An H that isn't a hydroxyl's at an O vacancy holding one H (charge 0; with one electron trapped on metals) in amorphous In-Ga-Zn-O (In:Ga:Zn = 10:1:1) was studied in LAK on r²SCAN geometries (remark: not checked against measurements; a learned potential made the glass; such forms are almost never the stable ones; most sites may ionize in a larger cell; some sites have a separate and much higher structure than the next lower charge's), where its isotropic ¹H hyperfine coupling (mean over 6 sites) equals 71 MHz, its isotropic ¹H hyperfine coupling (lowest of 6 sites) equals 10 MHz, its isotropic ¹H hyperfine coupling (highest of 6 sites) equals 277 MHz and its scatter (1σ) of the isotropic ¹H hyperfine coupling (over 6 sites) equals 102 MHz.

Within HSE, Ga incorporated on the Al sublattice next to C incorporated on the O sublattice in alpha-Al₂O₃ in R-3c (charge +1, spin 1/2, about C1 symmetry, nucleus: O with 3 Al at 1.81 to 1.98 Å and 1 Ga at 2.08 Å, 2.56 Å from the atom with the most spin) (remark: this charge is never the stable one) is found to have a net p spin on the atom (in its PAW sphere) of 0.049 electrons.

The reaction O-AlMeCl* + H2O → O-AlMe(OH)* + HCl (co-reactant's ligand exchange; following O-H* + AlMe2Cl → O-AlMeCl* + CH4; the grafted Al is bonded to one O and one OH of the surface) on α-cristobalite SiO₂(101) at a hydroxyl coverage of 4.9 nm⁻² (one OH per silanol Si) (1.63 nm² surface cell) was studied in transition-state theory on HSE06-D3(BJ)//r²SCAN+rVV10 with a CCSD(T) cluster correction (remark: r2SCAN+rVV10 missed its lab check on barriers; a higher saddle may lie on the way), where its log10 of the rate of crossing the barrier in s⁻¹ (from the gas at 1 Torr, per free site, 200 °C) equals -2.5, its log10 of the rate of crossing the barrier in s⁻¹ (from the gas at 1 Torr, per free site, 300 °C) equals -1.8, its log10 of the rate of crossing the barrier in s⁻¹ (from the gas at 1 Torr, per free site, 400 °C) equals -1.2, its log10 of the rate constant of crossing the barrier in s⁻¹ (from the adsorbed state, 100 °C) equals -6.2, its log10 of the rate constant of crossing the barrier in s⁻¹ (from the adsorbed state, 200 °C) equals -2.3 and its log10 of the rate constant of crossing the barrier in s⁻¹ (from the adsorbed state, 300 °C) equals 0.3.

a single Zn adatom at a close-packed step of Au(100) was studied in transition-state theory on RPBE with r²SCAN+rVV10's prefactor (remark: the same calculation in r2SCAN+rVV10 missed its lab check on barriers), where its rate per path of hopping on the terrace (25 °C) equals 30000 s⁻¹, its rate per path of hopping on the terrace (100 °C) equals 1.4e+06 s⁻¹, its rate per path of hopping on the terrace (250 °C) equals 1.1e+08 s⁻¹ and its rate per path of hopping on the terrace (400 °C) equals 1.2e+09 s⁻¹.

A Fe interstitial defect in ZnSe (q = +1, spin state 2S = 3) was studied in PBEsol (partly with r²SCAN force constants) + T-matrix (remark: not checked against measurements; the defect's scattering is probably a little low; a charged defect's resonance can depend on the cell's size; leaves out scattering by the defect's spin or reorientation), where its lowest resonant phonon-scattering frequency (sharp or broad, from the scattering phase shifts) equals 1.4 THz.

Within HISS + transition-state theory with a kT/h prefactor, an O vacancy in the interfacial region of orthorhombic HfO₂(100) on amorphous Al₂O₃ (0.0 Å into the amorphous Al2O3 from interface 1, total charge +1, reaction: H in the O vacancy → the vacancy + H on a nearby anion) (remark: one path at one site in one model; not checked against measurements) is found to have a log10 of the zero-point-corrected forward rate per second (at 125 °C) of -24.2 and a log10 of the zero-point-corrected forward rate per second (at 400 °C) of -8.8.

Within r²SCAN, S substituting for Si at the coincidence interface of tetragonal WSi2(110) with N-terminated TiN(111) (one solute atom per 0.71 nm², matched at 4:9 surface cells, rotated by 0.2°, TiN strained by 1.2% and 0.4%) (remark: not checked against measurements; an idealized interface, with no sites tried inside the TiN) is found to have a segregation energy from a substitutional site in bulk WSi2 (negative if bound) (most stable site) of -1.71 eV.

Within LC-ωPBE-D3(BJ)/SMD//B3LYP-D4, the aqueous cleavage of the Ge-O bond of Ge(OH)₃-OGe(OH)₃ (a cluster model of GeO₂) by oxalic acid (3 additional explicit water molecules, 1 M etchant, associative mechanism) (remark: this method missed its lab check; in ωB97M-V/SMD it lies below a neighboring minimum, so is no barrier from that side) is found to have a Gibbs energy of the second transition state relative to the separated reactants (H transfer, 25 °C) of 32.5 kJ/mol.

Within harmonic transition-state theory on RPBE//rev-vdW-DF2, SiH₄* ⟶ SiH₃* + H* on a 6.3 nm⁻² Cl-precovered, Si-terminated PtSi(011) surface (b < a < c) (1.58 nm² surface supercell) (remark: the surface itself rearranges) is found to have a log10 of the backward rate constant in s⁻¹ (300 °C, per site at unit coverages) of 8.4 and a log10 of the reaction probability per collision from the gas (300 °C, if the layer doesn't block it) of -13.3.

Within rev-vdW-DF2, atomic N on ferromagnetic Co(0001) facets (N coverage 4.2 atoms/nm² (2 per cell), most weakly bound adatom at its most stable site, the rest staying adsorbed) is found to have a largest displacement of a host atom (in the cell, from all its N atoms together) of 0.07 Å and a strain energy of the host lattice (in the cell, from all its N atoms together) of 0.14 eV.

Within r²SCAN-D4/SMD//B3LYP-D4, the aqueous Zr(OH)F₂-OZr(OH)₃ + H₂O₂ reaction (Zr–O cleaved, etchant O–O bond preserved, ZrO₂ cluster model) (with 3 extra explicit water molecules and 1 M etchant, route where the new group first attaches to the metal) (remark: this method missed its lab check; the change with temperature is unreliable; the metal has fewer neighbors than in many solids, so may react far more easily than its film; the metal may hold too few waters; ωB97M-V's barriers on metals are below measured ones; forms with a further bridge, which can be much lower, were left out) is found to have a log10 of the Eyring rate per bond in s⁻¹ (80 °C, 1 mol/L of etchant) of 4.2.

Within rev-vdW-DF2, the Al-terminated NiAl(100) slab with one As atom substituted for Al in its uppermost atomic plane (remark: metastable, as the impurity lies lower away from the site) is found to have a height of As above the clean surface's top atoms of 0.16 Å, a displacement of As from the lattice site of 0.16 Å, a distance from As to the nearest Ni of 2.52 Å, a distance from As to the nearest Al of 2.91 Å, a Bader charge of As of -0.45 e and a largest displacement of a host atom of 0.04 Å.

a free-standing (110) film of 10 cation layers cut from rock salt (Fm-3m) ZnO (2×2 cell, with 5 H2O taken up on each face per 51 Å² cell) was studied in r²SCAN+rVV10 (remark: not checked against measurements; some molecules are loosely bound and turn easily; sensitive to the arrangement of H), where its magnitude of the difference between its faces' vacuum levels equals 0.01 eV and its change in ionisation energy from the bare film (from the bulk band edge, mean of both faces) equals -0.31 eV.

Al migration by the vacancy mechanism in TiSi2 in Cmcm (on Si's site, paired with a vacancy of Si, axes a < c < b) was studied in RPBE on r²SCAN geometries (remark: the same calculation in r2SCAN missed its lab check), where its activation energy of diffusion at a fixed vacancy concentration equals 0.76 eV.

The recoil ejection of Fe from the surface of bare (100) face of Fe (Fe given momentum along the outward surface normal, 9 Fe-Fe bonds to the rest of the surface, no atom above it, 0.65 nm² cell, 0 K) was studied in r²SCAN molecular dynamics (remark: not checked against measurements), where its outward kinetic energy left to the Fe once it has escaped (estimated after a recoil of 5.865 eV) equals 0.23 eV and its outward kinetic energy left to the Fe once it has escaped (estimated after a recoil of 7.895 eV) equals 2.30 eV.

a single Pt adatom on Pt(111) at an N coverage of 0.25 ML was studied in transition-state theory on PBEsol with r²SCAN+rVV10's prefactor (remark: not checked against measurements; the added element's arrangement is assumed), where its rate per path of hopping in the easiest direction (25 °C) equals 30000 s⁻¹, its rate per path of hopping in the easiest direction (100 °C) equals 1.2e+06 s⁻¹, its rate per path of hopping in the easiest direction (250 °C) equals 8.6e+07 s⁻¹ and its rate per path of hopping in the easiest direction (400 °C) equals 9e+08 s⁻¹.

Within r²SCAN, the Ti_Ru + N_i defect complex in Ru in P6₃/mmc (cell with 96 lattice sites, defect–defect distance 4.29 Å, 1 bridging host atom, N 6-fold coordinated to Ru) (remark: not checked against measurements; may not be converged with the k-mesh) is found to have a binding energy (positive if they attract) of -0.010 eV.

Within RPBE, diffusion of the Ir vacancy along the Σ5 (310)[001] symmetric tilt grain boundary in CsCl-type IrAl (remark: not checked against measurements) is found to have a segregation energy from the same defect in bulk IrAl (negative if bound) of 0.66 eV.

Within PBEsol ΔSCF on r²SCAN+rVV10 geometries, an N atom (bonded to N, and to N and Si of the surface) of intact adsorbed N2O on bare β-Si3N4(0001) (coverage 0.67 per nm²) (remark: not checked against measurements; the surface is metastable, as it has a lower form; less sure, as electrons probably drifted into a level that the hole pulls down) is found to have a core-level N 1s binding-energy shift (relative to N bonded to N in gaseous N2O) of -1.13 eV.

Within HSE, Co incorporated on the Ge sublattice in rutile GeO₂ (spin-polarized, total moment 1 μB at charge state 0 and 0 μB at charge state -1) (remark: such values missed their lab check) is found to have a relaxation energy (charge 0, from the geometry of charge -1) of 0.71 eV, a Huang Rhys factor (charge 0, from the geometry of charge -1) of 9.4, an effective phonon energy (charge 0, along the 0/-1 configuration coordinate) of 66 meV, a relaxation energy (charge -1, from the geometry of charge 0) of 0.72 eV, a Huang Rhys factor (charge -1, from the geometry of charge 0) of 9.4 and an effective phonon energy (charge -1, along the 0/-1 configuration coordinate) of 68 meV.

the arsenic vacancy (V_As) close to the interface of indium-terminated InAs(001) with Al₂O₃ (5.1 Å from interface 1 toward the InAs bulk, top cation-terminated (001) InAs/Al₂O₃ boundary, bonds to 4 In) was studied in HSE (remark: one site in one model; one charge is only metastable; this method missed its lab check; includes rebonding), where its vertical level above valence band of InAs (charge 0 to -1) equals 1.03 eV, its relaxation energy after the vertical transition (charge 0 to -1) equals 0.48 eV, its vertical level above valence band of InAs (charge -1 to 0) equals 0.11 eV, its relaxation energy after the vertical transition (charge -1 to 0) equals 0.44 eV and its mass-weighted displacement ΔQ between the charge states (0/-1) equals 18.4 amu^½ Å.

Within ωB97M-V/C-PCM//B3LYP-D4, the aqueous cleavage of the Ti-N bond of Ti(OOH)(OH)2-NHTi(OH)3 (a cluster model of titanium nitride in peroxide) by acid hydrolysis with H3O⁺ (reactants plus 3 explicit H2O, etchant conc. 1 M, hydrolysis route) (remark: this method missed its lab check; includes the metal's uptake of water; the metal may hold too few waters; forms with a further bridge, which can be much lower, were left out) is found to have a Gibbs energy of the reactant complex relative to the separated reactants (25 °C) of -45.7 kJ/mol, a Gibbs energy of the transition state relative to the separated reactants (Ti-N breaks, 25 °C) of -29.8 kJ/mol and a Gibbs energy of the product complex relative to the separated reactants (25 °C) of -125.7 kJ/mol.

A Hf atom (in C14H20HfO; bonded to O, H and 7 C, and to Mo of the surface) of reacted Hf(MeCp)2Me(OMe) (rearranged) on Mo(110) (clean surface) (surface coverage 0.65 nm⁻²) was studied in RPBE ΔSCF on r²SCAN+rVV10 geometries (remark: not checked against measurements; other products may be lower; less sure for a transition metal in a compound), where its core-level Hf 4f7/2 binding-energy shift (relative to Hf bonded to O and 11 C in gaseous Hf(MeCp)2Me(OMe), after adding the adsorbate-free surface's work function) equals -0.93 eV.

An O atom (neighbours Zn at 1.86 Å (which has 3 O), In at 2.07 Å (4 O), In at 2.11 Å (5 O); 2.5 Å from the defect) at an O vacancy holding one H (charge +1; as H on metal; the missing O was bonded to 3 In and 1 Ga; nearest metals Ga at 1.7 Å, In at 2.4 Å, In at 2.4 Å, In at 2.8 Å and Zn at 3.5 Å) in amorphous In-Ga-Zn-O (In:Ga:Zn = 5:1:6) was studied in HSE06 on r²SCAN geometries (remark: such values missed their lab check; a learned potential made the glass), where its quadrupole coupling C_Q of ¹⁷O equals 4.51 MHz and its field-gradient asymmetry η equals 0.15.